DFT results

HgMgSi2P4 (I-4, tetragonal) was studied in DFT (PBEsol), where its compression modulus equals 81 GPa.

NiPtSr (Imma, orthorhombic) was studied in DFT (PBEsol), where its compression modulus equals 113 GPa.

Within HSE06+D3(BJ), V3Se2 (I4/mmm, tetragonal) is found to have a compression modulus of 107 GPa.

Within PET-OMAD-S (machine-learned potential), InScY2N4 (R3m, rhombohedral) is found to have a compression modulus of 174 GPa.

Ba3OS2 (P-3m1, trigonal) was studied in DFT (PBEsol), where its compression modulus equals 52 GPa.

Within DFT (PBEsol), AuNbTiSc (P4mm, tetragonal) is found to have a compression modulus of 124 GPa.

GaRu3NbTi (Amm2, orthorhombic) was studied in DFT (PBEsol), where its compression modulus equals 243 GPa.

Within PET-OMat-S (machine-learned potential), Hg3CdTe2Se2 (C2, monoclinic) is found to have a compression modulus of 37 GPa.

Zn3Co6Si2Ge (Cmmm, orthorhombic) was studied in DFT (PBEsol) (remark: doubtful: it relaxed to a cell whose proportions differ from the given one's by over 8%), where its compression modulus equals 201 GPa.

CuMgN (P4_2/mmc, tetragonal) was studied in DFT (PBEsol), where its compression modulus equals 124 GPa.

Within PET-OMAD-S (machine-learned potential), TiRuIrGa (F-43m) is found to have a compression modulus of 226 GPa.

W2ReV3P6 (P-31m, trigonal) was studied in SevenNet-l3i5 (machine-learned potential), where its compression modulus equals 185 GPa.

Within DFT (PBEsol), RuZr2Si2 (P4/mbm, tetragonal) is found to have a compression modulus of 181 GPa.

LiOsCl6 (P-1) was studied in DFT (PBEsol), where its compression modulus equals 18 GPa.

Within PET-OMat-S (machine-learned potential), CdZn3La2 (P-6m2, hexagonal) is found to have a compression modulus of 48 GPa.

Within SevenNet-l3i5 (machine-learned potential), GaPtLa2 (Amm2, orthorhombic) is found to have a compression modulus of 61 GPa.

Within MACE-MPA-0 (machine-learned potential), MnCdP (P4/nmm, tetragonal) (remark: doubtful: it relaxed to a cell whose proportions differ from the given one's by over 8%) is found to have a compression modulus of 74 GPa.

Within MACE-MPA-0 (machine-learned potential), Y2Sc2Se3S (Pm) is found to have a compression modulus of 81 GPa.

Within DFT-LDA, AlRhI6 (C2, monoclinic) is found to have a compression modulus of 22 GPa.

Within PET-MAD-S 1.6 (machine-learned potential), Cu2Si (Cmcm) is found to have a compression modulus of 133 GPa.

AlScN2 (R-3m, rhombohedral) was studied in DFT (PBEsol), where its compression modulus equals 232 GPa.

PtAu2In (P4/mmm) was studied in MACE-MPA-0 (machine-learned potential), where its compression modulus equals 140 GPa.

Within MACE-MPA-0 (machine-learned potential), IrEuGe2 (R-3m, rhombohedral) is found to have a compression modulus of 74 GPa.

Within PET-MAD-S 1.6 (machine-learned potential), Al2Cu2Pd2TiZr (P-4m2, tetragonal) is found to have a compression modulus of 144 GPa.

SrSi4O9 (C2) was studied in DFT (PBEsol), where its compression modulus equals 149 GPa.

Within HSE06 hybrid DFT, ZnAu2Pt (P4/mmm, tetragonal) is found to have a compression modulus of 169 GPa.

BiCsS2 (R3m, rhombohedral) was studied in PET-OMat-S (machine-learned potential), where its compression modulus equals 35 GPa.

Within HSE06 hybrid DFT, lutetium niobate (Cmc2_1, orthorhombic) is found to have a compression modulus of 111 GPa.

Within PET-MAD-S 1.6 (machine-learned potential), SnGe3S8 (P-4, tetragonal) is found to have a compression modulus of 23 GPa.

Within PET-OMat-S (machine-learned potential), GaCsNH (P3m1, trigonal) is found to have a compression modulus of 58 GPa.

TiRuAl4 (Cmmm) was studied in DFT (PBEsol), where its compression modulus equals 109 GPa.

B5As2Sb3 (Imm2, orthorhombic) was studied in DFT (PBEsol), where its compression modulus equals 116 GPa.